Simulation summary

formula, symmetry, system, theory, remark, isotropic hyperfine parameter a(⁶⁹Ga) [MHz], "b(⁶⁹Ga) (axial hf term, A∥ = a + 2b) [MHz]"
wurtzite GaN, P63mc, "Mn on Ga's site, charge 0, spin 2, about C3v symmetry, nucleus: Ga with 4 N at 1.95 to 1.96 Å, 3.17 Å from the atom with the most spin, mean of 3 alike", r²SCAN on HSE06 geometries, the isotropic part lacks core polarization; in a test radical the isotropic part was over 25% off the all-electron value, 8.12, 0.53
InGaZnO4, P2/m, "W on In's site next to a vacancy of In, Ga and Zn ordered in rows, charge +2, spin 1, on the In site with 6 O at a mean 2.19 Å and the In site with 6 O at a mean 2.19 Å, about C2 symmetry, nucleus: Ga with 5 O at 1.87 to 2.21 Å, 3.83 Å from the atom with the most spin, mean of 2 alike", DD-PBE0 on HSE06 geometries, the isotropic part lacks core polarization, -3.17, 0.19
β-Ga2O3, C2/m, "interstitial O next to interstitial O, charge +1, spin 1/2, about C1 symmetry, nucleus: Ga with 4 O at 1.79 to 2.03 Å, 2.41 Å from the atom with the most spin", r²SCAN on HSE06 geometries, this charge is never the stable one; the isotropic part lacks core polarization; in a test radical the isotropic part was over 25% off the all-electron value, -10.2, 1.13